ωB97M-V/SMD//B3LYP-D4 with no outer waters gives aqueous [Ga(C6H5N3)(OH)(H2O)4]²⁺ (octahedral, singlet, ligand bound by 1 ring N, protonated at ring N; ligand, in any protonation state: benzotriazole) a Wiberg bond order of the Ga–N(ring) bond of 0.43, a Ga–OH Wiberg bond index of 0.68, a smallest Ga–O(water) Wiberg bond index (WBI) of 0.34 and a largest Ga–water Wiberg bond order of 0.36.